First-principles data

| Formula | Symmetry | System | Theory | Remark | Result |
|---|---|---|---|---|---|
| amorphous In-Ga-Zn oxide (In:Ga:Zn = 3:1:2) | - | O atom (neighbours Zn at 1.96 Å (which has 5 O), In at 2.05 Å (5 O), In at 2.07 Å (5 O)), defect-free, quenched sample 4, 1 eV broadening, energy scale calibrated to ZnO's measured peak | LAK with a full core hole on r²SCAN geometries | such values missed their lab check; a learned potential made the glass | oxygen K-edge XAS onset (0.25 Mb cross-section threshold) 530.95 eV; intensity-weighted mean energy of the O K-edge absorption (528–548 eV) 538.46 eV; energy of the 1st of 4 peaks in the oxygen K-edge X-ray absorption spectrum 532.1 eV; O K-edge NEXAFS peak energy (2nd peak out of 4) 534.6 eV; energy position of peak 3 of 4 in the O K-edge absorption spectrum 539.7 eV; E$_{peak}$ (O K-edge XAS, peak 4 of 4) 547.2 eV |
| surface reaction Al(CH$_3$)F$_2$(a) → AlF$_2$(a) + CH$_3$(a) over Al-terminated TiAl(110) (γ phase) | - | - | harmonic transition-state theory on r²SCAN+rVV10//rev-vdW-DF2 | the same calculation in rev-vdW-DF2 missed its lab check on barriers; only an estimate, as no saddle converged; the slab's lower magnetic state isn't used | base-10 logarithm of the forward reaction rate constant in s⁻¹ at 200 °C 3.7; base-10 logarithm of the forward reaction rate constant in s⁻¹ at 300 °C 5.3; base-10 logarithm of the forward reaction rate constant in s⁻¹ at 400 °C 6.4; base-10 logarithm of the per-site reverse rate constant in s⁻¹ at 300 °C and unit coverages 10.4; log10 of the reactive sticking coefficient at 300 °C 0.0 |
| the reaction Al(CH3)3Cl* → Al(CH3)2Cl* + CH3* on Mo(111) | - | - | harmonic transition-state theory on r²SCAN+rVV10//rev-vdW-DF2 | the same calculation in rev-vdW-DF2 missed its lab check on barriers | base-10 logarithm of the forward reaction rate constant in s⁻¹ at 200 °C 11.9; base-10 logarithm of the forward reaction rate constant in s⁻¹ at 300 °C 12.1; base-10 logarithm of the forward reaction rate constant in s⁻¹ at 400 °C 12.2; base-10 logarithm of the per-site reverse rate constant in s⁻¹ at 300 °C and unit coverages -2.8 |
| Cl adatom on free-standing monolayer GaSe | - | - | r²SCAN+rVV10 | not checked against measurements | binding energy of the free neutral atom to the sheet (positive if bound) 1.21 eV |
| the reaction Si3H8* → SiH3SiHSiH3* + H* on Si-terminated PtSi(011) (axes b < a < c) | - | - | harmonic transition-state theory on r²SCAN+rVV10//rev-vdW-DF2 | the same calculation in rev-vdW-DF2 missed its lab check on barriers | base-10 logarithm of the forward reaction rate constant in s⁻¹ at 200 °C 12.0; base-10 logarithm of the forward reaction rate constant in s⁻¹ at 300 °C 12.0; base-10 logarithm of the forward reaction rate constant in s⁻¹ at 400 °C 12.0; base-10 logarithm of the per-site reverse rate constant in s⁻¹ at 300 °C and unit coverages -2.9; log10 of the reactive sticking coefficient at 300 °C -0.5 |
| the gas-phase reaction CoCp(CO)(CNMe) → CoCp(CNMe) + CO | - | CNMe: methyl isocyanide | PBE0-D3(BJ) | this method missed its lab check | enthalpy of bond dissociation at 298 K 131.7 kJ/mol; entropy of reaction at 298 K and 1 bar 159 J/(mol K) |
| N at the Σ7 (321)[-111] symmetric tilt grain boundary in fcc Rh | - | 1.23 solute atoms per nm² | DFT (PBEsol) | the same calculation in r2SCAN missed its lab check | segregation energy at the most favorable segregation site, referenced to the lowest-energy bulk Rh site (negative means segregation is favorable) -0.92 eV |
| tetragonal CuAl$_2$ | I4/mcm | isolated 3.11 nm thick (110) slab, atomic layers: 29, termination: Al on both faces, as-cut spacing to next Al layer: 1.35 Å, temperature: 300 K, transport direction: [1$\bar{1}$$\bar{1}$] | r2SCAN meta-GGA | not checked against measurements | ballistic conductance per unit width at E − E$_F$ = -0.2 eV 29.4 G₀/nm; ballistic conductance per unit width at E − E$_F$ = -0.1 eV 30.9 G₀/nm; ballistic conductance per unit width at E − E$_F$ = +0.1 eV 31.1 G₀/nm; ballistic conductance per unit width at E − E$_F$ = +0.2 eV 29.6 G₀/nm |
| the reaction CH3CH* → CH3C* + H* on Si-terminated NiSi2(111) | - | - | rev-vdW-DF2 | - | C-H bond length in the transition state (breaking bond) 1.86 angstrom; ν‡ (magnitude of the imaginary frequency, fixed slab) 819 cm^-1; q$_{ads}$(TS), net Bader charge -1.32 e; zero-point energy contribution to the forward activation barrier -0.16 eV |
| Mg dopant on the Ga sublattice at the (10$\bar{1}$0)-plane 180° domain wall in wurtzite GaN | - | inversion domain boundary of zigzag IDB* type, charge state -1, wall area per defect 99 Å² | PBEsol on r²SCAN+rVV10 geometries | not checked against measurements; uncorrected for its images' field, which can attract the wall | binding energy between defect and domain wall, E$_b$ > 0 for attraction 0.091 eV; unsigned energy difference of the defect between the two domains 0.000 eV |
| F at an interstitial site in low-density amorphous InGaZnO$_4$, ρ = 5.53 g cm⁻³ | - | fluorine incorporated as fluoride, bridging gallium (2.04 Å) and indium (2.31 Å), defect charge -1 | r2SCAN meta-GGA | a learned potential made the glass | highest harmonic wavenumber of the defect with the host atoms frozen 310 cm^-1; net atomic charge of that F from Bader analysis -0.81 e |
| gas-phase dissociative ionization e⁻ + Ru(NMe2) → Ru⁺ + NMe2 + 2 e⁻ | - | - | r²SCAN-D4//ωB97X-D3(BJ) | not checked against measurements; an atom's spin-orbit lowering may be too small | thermochemical threshold at 0 K 9.81 eV |
| amorphous Si4O5N2 | - | one CO2 molecule, at one cell's lowest site, centred 2.55 Å from the nearest atom of the undisturbed glass, closest contact C to O 2.62 Å | r²SCAN+rVV10 | not checked against measurements; a learned potential made the glass; for the intact gas, which may also react with the glass | solution energy E$_{sol}$ (gas-phase reference, negative = bound) -0.40 eV; ZPE correction to the solution energy 0.04 eV |
| Ru in place of one Ir atom 0.6 Å below the Si-terminated IrSi(011) surface | - | axes b < a < c | rev-vdW-DF2 | this method missed its lab check on pure metals | substitutional formation energy E$_{form}$ (Ru supplied by solid ruthenium, Ir removed to solid iridium) 0.55 eV; E$_{seg}$ (vs. equivalent site 3.5 Å deep, negative when this site is preferred) 0.20 eV |
| CH$_2$-bridged OSG (SiCOH) with CH$_2$ at 25% of the bridging sites (modeled as Si$_{32}$C$_{16}$O$_{48}$H$_{32}$) | - | one NO molecule, bottleneck of one cell, ring = 7 Si + 7 O, d(bottleneck center–nearest atom) = 2.4 Å in the unperturbed host, guest–host d$_{min}$ = 2.57 Å for N···O | r²SCAN on r²SCAN+rVV10 geometries | not checked against measurements; the glass is a bond-switching model; the search can miss sites where the gas takes an electron or reacts | E$_{TS}$ − E$_{gas}$ for permeation (TS: highest point of the easiest path through the glass, gas: free-gas reference state) 0.44 eV; migration energy E$_m$ (deepest site to the peak of the lowest-barrier path across the glass) 0.54 eV |
| one silver atom on an unsupported 1T-ZrS$_2$ monolayer with two sulfur vacancies, one on each side, at the closest possible distance | - | - | HSE06+rVV10 on r²SCAN+rVV10 geometries | not checked against measurements; the empty opening is metastable | cross-layer diffusion barrier starting at the landing site 1.35 eV |